Simulation summary

At the BEEF-vdW level, NbWTe4 [P2/m] shows a density of states N(E) averaged over approximately E_F ± 0.2 eV of 0.544 states/eV per atom.